We ran rev-vdW-DF2//r2SCAN+rVV10 on the etch step (*Si)2SiF2 + HF(g) + NH3(g) → (*Si)SiF3 + *SiH + NH3(g) (HF breaking the Si-Si back bond, with NH3 as the proton's relay; once the site has reacted with 1 HF) on Si(111):H with one H per top Si (in-plane supercell area: 1.15 nm2) (remark: r2SCAN+rVV10 missed its lab check on barriers) and found that its activation barrier from an intermediate is 0.79 eV, its transition-state energy relative to the separated reactants is -0.19 eV, its backward barrier from the adsorbed product state is 1.06 eV and its overall activation energy with desorption included, taken as the largest climb from any state to a later one is 0.79 eV.

We ran HSE06-D3(BJ)//r2SCAN+rVV10 with a CCSD(T) cluster correction on the etch step (*N)2(*NH)SnF + HF(g) → (*N)2SnF2···*NH2 (HF adding across the Sn-N back bond (to *NH); Sn in place of the reacting Si atom) on β-phase Si$_{3}$N$_{4}$ (0001) surface functionalized with NH$_{2}$ at 6.0 groups/nm² and NH at 6.0 groups/nm² (lateral cell size: 1.50 nm²) (remark: r2SCAN+rVV10 missed its lab check on barriers; the saddle may be that of another motion) and found that its E(TS) − E(adsorbed reactants) is 0.83 eV, its transition-state energy relative to the separated reactants is 0.11 eV and its backward barrier is 1.13 eV.

We ran r2SCAN+rVV10 on the reaction O-Sn(NMe2)3* + H2O → O-Sn(NMe2)2(OH)* + HNMe2 (co-reactant's ligand exchange; following O-H* + Sn(NMe2)4 → O-Sn(NMe2)3* + HNMe2; the grafted Sn is bonded to one O of the surface) on hydroxylated α-cristobalite SiO$_{2}$(101) with 4.9 single silanols per nm² (1.63 nm² simulation cell) (remark: this method missed its lab check on barriers; a barrierless path may exist; a lower path may exist) and found that its surface reaction barrier from the adsorbed reactant, E$_{act}$ is 0.17 eV, its transition-state energy relative to the separated reactants is -0.62 eV, its backward barrier from the adsorbed products is 0.29 eV and its overall reaction barrier, maximum energy rise from any state to a subsequent state, including product desorption is 0.80 eV.

When the reaction GaMe3 → GaMe2* + Me* (GaMe3 = trimethylgallium) on amorphous Al$_{2}$O$_{3}$ with 7.2 OH per 100 Å² of surface (1.11 nm² periodic slab model) is calculated with optB88-vdW//r2SCAN+rVV10 (remark: r2SCAN+rVV10 missed its lab check on barriers; includes a surface proton's move; one patch of a glass that a learned potential made; other bonds change too; the slab has a lower form), the E$_{TS}$ − E$_{IS}$, with the adsorbed state as initial state (IS) is 1.62 eV.

When the reaction I* + H* → HI(g) (recombinative desorption) at neighbouring atoms of two dimers in one row (Ge-I and Ge-H) on H-terminated Si(001)-(2×1) except at the reaction site (2.36 nm² simulation cell) is calculated with HSE06-D3(BJ)//r2SCAN+rVV10 (remark: r2SCAN+rVV10 missed its lab check on barriers; no saddle was found), the activation energy E$_{a}$ is 2.85 eV.

We ran r2SCAN+rVV10 on the reaction C3H9Si* + H2O → C3H10OSi + H* at a full inhibitor layer of chlorotrimethylsilane (bound by SiMe3Cl + H* → SiC3H9* + HCl; 2.5 per nm²) on amorphous HfO$_{2}$ with 6.7 OH per 100 Å² of surface (1.19 nm² periodic slab model) (remark: this method missed its lab check on layers' densities and losses; one patch of a glass that a learned potential made) and found that its E$_{TS}$ − E$_{IS}$, with the adsorbed state as initial state (IS) is 2.12 eV, its transition-state energy relative to the separated reactants is 1.11 eV, its ΔE, separated reactants → adsorbed products is -0.37 eV, its overall reaction energy, separated reactants to separated products is 0.43 eV and its desorption energy E$_{des}$ of the gas-phase product is 0.80 eV.